Computed values

Q: What does transition-state theory on r²SCAN+rVV10 give for dicobalt hexacarbonyl tert-butylacetylene adsorbed on methylated amorphous SiO2 (a model of SiOCH), with 2.8 Si-CH3 and 1.4 OH per nm² (1.45 nm² cell) (remark: not checked against measurements; one patch of a glass that a learned potential made; the slab may have a lower form)?
A: The activation energy of non-dissociative desorption at 250 °C (Arrhenius) is 0.64 eV, the log10(ν_des / s⁻¹) for desorption of the intact molecule at 250 °C is 18.5, the log10 k_des (k_des in s⁻¹) for desorption of the intact molecule at 150 °C is 10.8 and the log10 k_des (k_des in s⁻¹) for desorption of the intact molecule at 250 °C is 12.3.

Task: estimate the r²SCAN+rVV10 result for the reaction Ru(EtCp)2 → Ru(EtCp)* + EtCp* (Ru(EtCp)2 = bis(ethylcyclopentadienyl)ruthenium) on pristine Cu(110) (slab cell with a surface area of 1.08 nm²) (remark: this method missed its lab check on barriers; crowded by its periodic images; the saddle covers only part of the step).
Answer: activation barrier from the adsorbed state 1.02 eV

Q: What does r²SCAN+rVV10 give for the reaction Si(nPr)Cl3 → Si(nPr)Cl2* + Cl* (Si(nPr)Cl3 = trichloro(propyl)silane) on amorphous HfO2 with 6.7 OH per nm² (1.19 nm² cell) (remark: this method missed its lab check on barriers; a lower path may exist; one patch of a glass that a learned potential made; other bonds change too)?
A: The transition-state level, with the zero of energy at the separated reactants is -0.43 eV.

Task: estimate the transition-state theory on rev-vdW-DF2//r²SCAN+rVV10 result for the reaction Ta(NtBu)(NMe2)3 → C10H26N4Ta* + H* (by C-H scission; Ta(NtBu)(NMe2)3 = (tert-butylimido)tris(dimethylamido)tantalum) at a full inhibitor layer of butanethiol (bound by BuSH → C4H9S* + ½ H2; 6.1 per nm²) on pristine W(110) (at a gas pressure of 10 Pa, in a 1.48 nm² simulation cell) (remark: not checked against measurements; from a constrained structure, not a true saddle; the final products' energy is unknown; with estimated vibrations).
Answer: common logarithm of the net per-site reaction rate in s⁻¹ at 150 °C, competition from other reactions ignored -79.9, common logarithm of the net per-site reaction rate in s⁻¹ at 250 °C, competition from other reactions ignored -66.0 and common logarithm of the net per-site reaction rate in s⁻¹ at 350 °C, competition from other reactions ignored -56.5

Q: What does optB88-vdW//r²SCAN+rVV10 give for the reaction RuO4 → RuO4* (between the inhibitors) at a full inhibitor layer of 1-hexyne (bound by BuCCH → C6H9* + ½ H2; 5.6 per nm²) on bare TiN(100) (1.78 nm² cell) (remark: not checked against measurements; its electronic state is in doubt; the adsorbed precursor is ionized, so this holds only at about one per cell; the inhibitors move aside, over an unknown barrier; the top may be a constrained point on the way into the layer)?
A: The activation barrier from the adsorbed state is 0.28 eV.

Q: What does transition-state theory on rev-vdW-DF2//r²SCAN+rVV10 give for the reaction [C6H5N]H* + Hf(NMe2)4 → [C6H5N]Hf(NMe2)3* + HNMe2 (Hf(NMe2)4 = tetrakis(dimethylamido)hafnium) at a full inhibitor layer of aniline (bound by aniline → C6H6N* + H*; 3.6 per nm²), less one molecule per cell, on CoSi2(111) terminating in a Si-Co-Si sandwich layer, without adsorbates (at a gas pressure of 10 Pa, in a 1.10 nm² simulation cell) (remark: not checked against measurements; an unconfirmed saddle; the true top may be higher; with estimated vibrations)?
A: The Arrhenius activation energy of the reaction from the adsorbed state at 250 °C is 0.70 eV, the log10(k/s⁻¹) from the adsorbed state at 250 °C is 0.7 and the log10 of the probability of reaction per gas-surface collision at 250 °C is -11.7.

Task: estimate the transition-state theory on rev-vdW-DF2//r²SCAN+rVV10 result for the reaction Ru(tmm)(CO)3 → Ru(tmm)(CO)2* + CO* (Ru(tmm)(CO)3 = tricarbonyl(trimethylenemethane)ruthenium) at a full inhibitor layer of (3-aminopropyl)triethoxysilane (bound by APTES → SiC9H22NO3* + ½ H2; 1.3 per nm²), less one molecule per cell, on pristine Ru(0001) (at a gas pressure of 10 Pa, in a 1.57 nm² simulation cell) (remark: not checked against measurements; from a constrained structure, not a true saddle; with estimated vibrations).
Answer: common logarithm of the rate coefficient for the reverse process (per second) at 250 °C 11.0 and log10 of the probability of reaction per gas-surface collision at 250 °C 0.0

Q: What does transition-state theory on rev-vdW-DF2//r²SCAN+rVV10 (no better than guessing on published processes) give for the initial uptake of tetrakis(ethylmethylamido)hafnium with no inhibitor on bare Cu(111) versus amorphous SiO2 with 4.1 Si-CH3 per nm² (10 Pa precursor partial pressure) (remark: this method missed its lab check on sticking probabilities; first steps on ideal surfaces, not a film's selectivity; one patch of a glass that a learned potential made; the slab may have a lower form; this approach missed its lab check on selectivity; uptake on Cu(111) may be too high; uptake on methylated SiO2 is rough)?
A: The log10 of the uptake rate on Cu(111) over that on methylated SiO2 (150 °C) is 25.1, the log10 of the uptake rate on Cu(111) over that on methylated SiO2 (250 °C) is 22.2 and the log10 of the uptake rate on Cu(111) over that on methylated SiO2 (350 °C) is 19.4.

Task: estimate the transition-state theory on r²SCAN+rVV10 result for the reaction [C6H6N]H* + Hf(NMe2)4 → [C6H6N]Hf(NMe2)3* + HNMe2 (Hf(NMe2)4 = tetrakis(dimethylamido)hafnium) at a full inhibitor layer of aniline (bound by aniline → aniline*; 0.9 per nm²) on amorphous Al2O3 with a surface F density of 7.2 nm⁻² (at a gas pressure of 10 Pa, in a 1.11 nm² simulation cell) (remark: not checked against measurements; one patch of a glass that a learned potential made; the slab has a lower form; with estimated vibrations).
Answer: Arrhenius activation energy for product desorption into the gas phase at 250 °C 0.92 eV, log10 of the product desorption prefactor in s⁻¹ (250 °C) 16.3 and log10(k_des/s⁻¹) of the gaseous product at 250 °C 7.4

Q: What does optB88-vdW//r²SCAN+rVV10 give for the reaction Ru(tmm)(CO)3 → Ru(tmm)(CO)2* + CO (Ru(tmm)(CO)3 = tricarbonyl(trimethylenemethane)ruthenium) on Si(100)-2×1 fully covered by H–Si–Si–NH2 dimers with the same orientation along the row (slab cell with a surface area of 1.18 nm²) (remark: r2SCAN+rVV10 missed its lab check on barriers)?
A: The activation barrier from the adsorbed state is 1.62 eV and the transition-state level, with the zero of energy at the separated reactants is 0.99 eV.

Q: What does transition-state theory on optB88-vdW//r²SCAN+rVV10 (no better than guessing on published processes) give for the initial uptake of bis(cyclopentadienyl)ruthenium with no inhibitor on bare Ru(0001) vs. amorphous Si3N4 at 4.3 F nm⁻² and 4.3 NH nm⁻² (10 Pa precursor partial pressure) (remark: r2SCAN+rVV10 missed its lab check on sticking probabilities; first steps on ideal surfaces, not a film's selectivity; one patch of a glass that a learned potential made; the slab has a lower form; this approach missed its lab check on selectivity; uptake on Ru(0001) may be too high; uptake on fluorinated Si3N4 may be too high)?
A: The lg of the Ru(0001)/fluorinated Si3N4 uptake rate ratio at 250 °C is 20.1 and the lg of the Ru(0001)/fluorinated Si3N4 uptake rate ratio at 350 °C is 16.8.

Q: What does HSE06-D3(BJ)//r²SCAN+rVV10 give for H2 adsorbed on a full inhibitor layer of butanethiol (bound by BuSH + OH* → C4H9S* + H2O; 4.1 per nm²) on amorphous MoO3 with 4.1 × 10¹⁴ OH/cm² (model of Mo native oxide) (slab cell with a surface area of 1.46 nm²) (remark: r2SCAN+rVV10 missed its lab check on layers' densities and losses; one patch of a glass that a learned potential made)?
A: The non-dissociative adsorption energy (negative if bound) is -0.07 eV.